Simulation summary

Task: estimate the r²SCAN result for the (01-12) surface of Cu12GeV4S16 (R3m) (remark: may be polar).
Answer: surface energy 0.4 J/m2

Task: estimate the r2SCAN+rVV10 result for Zr$_2$WO$_7$ (P2$_1$).
Answer: computed least direct gap 1.86 eV

Task: estimate the r²SCAN result for TaCoB (P$\bar{6}$2m) (spin-unpolarized).
Answer: shear modulus 164 GPa and Young's modulus 416 GPa

Q: What does r²SCAN give for the (100) surface of orthorhombic MnCoSi (Pnma)?
A: The surface energy is 2.2 J/m2.

Task: estimate the r2SCAN+D4 result for ZrSi$_2$S$_6$ (P2$_1$/c).
Answer: density 2.70 g/cm³

Q: What does r²SCAN give for MgNb$_2$Si (Pmc2$_1$)?
A: The net magnetic moment is 0.0 μB/atom.

Q: What does HSE give for In$_3$MoO$_6$ (Ia$\bar{3}$)?
A: The computed least direct gap is 1.16 eV.

Task: estimate the r2SCAN+rVV10 result for Cu$_5$(BO$_3$)Se (Pnma).
Answer: volume 12 Å³/atom

Q: What does r2SCAN+U give for Cu$_2$WO$_6$ (P4$_2$/mnm)?
A: The largest atomic moment is 0.99 μB, the magnetisation is 0.00 T and the lead of parallel spins over the best other order is -82 meV per magnetic atom.

Task: estimate the r²SCAN result for BaYGe$_2$ (Cmcm).
Answer: formation energy -0.8 eV/atom

Task: estimate the r²SCAN result for PtZn$_2$ (P6$_3$/mmc) (spin-unpolarized).
Answer: volume 14 Å³/atom

Q: What does r2SCAN+rVV10 give for Pd$_3$Hg$_5$Te (P$\bar{4}$m2)?
A: The formation energy is -0.2 eV/atom.

Task: estimate the r2SCAN+U result for Na$_9$Fe$_4$VMo$_5$O$_{28}$ (R3m).
Answer: formation energy -2.0 eV/atom

Task: estimate the r²SCAN result for Mn$_5$Co$_2$Al (P4/nmm).
Answer: formation energy -0.3 eV/atom

Q: What does HSE give for Na3LaOs2Si2O12 (P21)?
A: The volume is 13 Å³/atom.

Task: estimate the r²SCAN result for In$_4$WO$_5$ (P4/nmm).
Answer: formation energy -1.5 eV/atom

Q: What does HSE give for Cs$_2$MgGe$_4$ (Imm2)?
A: The computed band gap is 1.7 eV.

Task: estimate the r²SCAN result for InMoO$_3$ (P$\bar{1}$).
Answer: largest atomic moment 1.17 μB, magnetisation 0.00 T and lead of parallel spins over the best other order -142 meV per magnetic atom

Q: What does HSE06+D3 give for SbC$_2$N$_2$F$_5$ (Cmcm)?
A: The net magnetic moment is 0.0 μB/atom.

Q: What does r²SCAN give for Y$_5$N$_4$ (C2/m)?
A: The formation energy is -1.7 eV/atom.

Q: What does r²SCAN give for TlAuHfO$_5$ (P42$_1$2)?
A: The computed least direct gap is 0.68 eV.

Task: estimate the r2SCAN+DMFT at 600 K with a fixed double counting result for Mn$_3$Pd$_2$ (Immm) (double counting: fixed, kelvin: 600).
Answer: magnetic ions' share of the states at the poorer edge of the gap by DMFT, taken as 0 if there is no gap or a wide band sets it 0.00 %

Task: estimate the r2SCAN+rVV10 result for the (100) surface of HgSe2 (Pa-3).
Answer: work function 4.9 eV

Q: What does r²SCAN give for Mn$_2$IrPd (P4/mmm)?
A: The shear modulus is 89 GPa and the Young's modulus is 228 GPa.